DFT results

| crystal | symmetry | functional | CIELAB lightness L* | CIELAB a* (+ red, − green) | b* | CIELAB chroma C* |
|---|---|---|---|---|---|---|
| orthorhombic Au5Ca6In | No. 65 | r2SCAN | 79 | 10 | 21 | 23 |